First-principles data

ωB97M-V//ωB97X-D3(BJ) predicts that the gas-phase dissociation Hf(O)H⁺ (rearranged) → HfO + H⁺ (remark: not checked against measurements) has a reaction energy for dissociation at 0 K of 8.31 eV. r2SCAN+rVV10 predicts that the reaction Ru(EtCp)(NC4H4) → Ru(EtCp)* + NC4H4* (Ru(EtCp)(NC4H4) = (ethylcyclopentadienyl)(pyrrolyl)ruthenium) on pristine Cu(111) (0.88 nm² of surface per supercell) (remark: not checked against measurements) has a ΔEr for forming the adsorbed products from the non-interacting reactants of -1.19 eV. r2SCAN+rVV10 gives polar o-HfO₂ with 12.5% of the cations replaced by La and 3.12% of the O sites left vacant as compensation (Hf₂₈La₄O₆₂ SQS (one configuration), (111) film, in-plane strain 0% biaxial, single domain, long axis labelled 1, polarization axis labelled 3 with its sense taken from the fluorite parent) a clamped-ion contribution to the piezoelectric constant e33 of 0.43 C/m2, an e33 (internal-strain contribution) of -0.74 C/m2 and a clamped-ion elastic stiffness constant c33 of 428 GPa. r²SCAN gives the (111)/(010) interphase boundary between fcc iridium and MnP-structure PtSi (layers listed bottom to top, 15:3 commensurate supercell, up to 2.9% strain, close-packed directions misaligned by 4° between successive crystals) (remark: an idealized interface) a net Bader charge per unit area of the lower Ir of -4.0 e/nm² and a Q_Bader/A of the upper PtSi of 4.0 e/nm².